Computed values

1. LaMoO4 (C2/c, No. 15): PBEsol+DMFT calculated band gap 0.00 eV
2. LaAuAsH (P3m1, No. 156): HSE06 calculated band gap 0.82 eV
3. Sc2TeSe3 (P-4m2): r2SCAN calculated band gap 0.00 eV
4. Zr2RuIn (P4/mmm, No. 123): TM calculated band gap 0.00 eV
5. ZrAl3-type Pd3In (I4/mmm), +2% uniaxial strain along [001], other dimensions held: LDA calculated band gap 0.00 eV
6. ScMoN3 (Ama2, No. 40): HSE06 calculated band gap 1.69 eV
7. ordered GaP0.75As0.25 (P3m1, No. 156): HSE06 calculated band gap 1.75 eV; vs lab value: GaP0.75As0.25 (alloy, F-43m): band gap 2.12 eV (300 K, indirect, single-crystal epitaxial film, optical measurement)
8. 4H-germanium: HSE12s calculated band gap 0.60 eV
9. ordered Sc0.5Ga0.25Al0.25N (P4/mmm, No. 123), +2.4% (001) biaxial strain, out-of-plane dimension fixed: rev-vdW-DF2 calculated band gap 0.22 eV
10. ZrW3Se7Te (P3m1, No. 156): MS1 calculated band gap 0.00 eV
11. ordered AlP0.6Sb0.4 (I-4m2, No. 119): BEEF-vdW calculated band gap 0.93 eV
12. CsK2Au3 (P4/mmm, No. 123): LDA calculated band gap 0.00 eV
13. CsYSe2 (R3m, No. 160), keeping the CsScSe2 lattice: PBEsol calculated band gap 1.44 eV
14. CdBe4Te5 (I-4m2, No. 119): PBEsol calculated band gap 1.64 eV
15. LaHfIr2 (P4/mmm, No. 123): r²SCAN+SOC calculated band gap 0.00 eV
16. LuScAs2O8 (I-4m2), +1.5% shear strain between [001] and [100]: HSE06 calculated band gap 5.95 eV
17. ordered W0.5Mo0.5Si1.75Ge0.25 (I4mm, No. 107), at 3 GPa: optPBE-vdW calculated band gap 0.00 eV
18. AgZn2InS4 (I-42m, No. 121): HISS calculated band gap 2.76 eV; vs lab value: Ag0.5In0.5ZnS2 (alloy): optical gap 1.95 eV (solid solution of ZnS and AgInS2)
19. ordered Ti0.25Hf0.25Zr0.5 (Cmmm, No. 65): r2SCAN calculated band gap 0.00 eV
20. Zr4CuAg (P4/mmm, No. 123): LDA calculated band gap 0.00 eV
21. NbWSSe3 (P3m1, No. 156), biaxial ε∥ = +1.6%, (0001) plane: HSE06+D3(BJ) calculated band gap 0.00 eV
22. ordered Cs0.5K0.5CuCdS2 (Cmm2, No. 35): r2SCAN calculated band gap 2.36 eV
23. double perovskite MgLa2GeO6, at 20 GPa: GW (G₀W₀@HSE06) calculated band gap 6.65 eV
24. Ga3Al2As5 (Imm2): TASK calculated band gap 2.28 eV; vs lab value: Al0.40Ga0.60As (alloy, F-43m): band gap 1.92 eV (film, 296 K, band-edge photoluminescence peak energy, composition by AES)
25. SrHOI (P63mc): r2SCAN calculated band gap 4.15 eV
26. ScHfIr2 (I4/mmm, No. 139): HISS+SOC calculated band gap 0.00 eV
27. strontium hexafluoroplumbate (Fm-3m, No. 225): HSE06 calculated band gap 6.10 eV
28. Zr3S5Te (P3m1, No. 156): BEEF-vdW calculated band gap 0.00 eV
29. ordered CdGeP1.5Sb0.5 (C2, No. 5): TASK calculated band gap 1.16 eV
30. ZrWSe2Te2 (P3m1, No. 156): LDA calculated band gap 0.00 eV
31. chalcopyrite copper aluminum sulfide (I-42d, No. 122), biaxial ε∥ = -1.5%, (110) plane: HISS calculated band gap 3.57 eV; vs lab value: unstrained CuAlS2 (chalcopyrite, I-42d): band gap 3.49 eV (direct)
32. ordered Sc0.75In0.25N (C2/m, No. 12): HSE06 calculated band gap 2.05 eV